Task: estimate the rev-vdW-DF2//r²SCAN+rVV10 result for the reaction Hf(C2H5)3* + Cl* → Hf vacancy + HfCl(C2H5)3(g) at a top Hf atom (originally bonded to 4 O and 3 Cl) on chlorinated monoclinic HfO2(-111), with 9.2 Cl per nm² (1.31 nm² cell) (remark: not checked against measurements; includes the strain of a crowded layer; may include a rearrangement of the surface).
Answer: etch product desorption energy 1.30 eV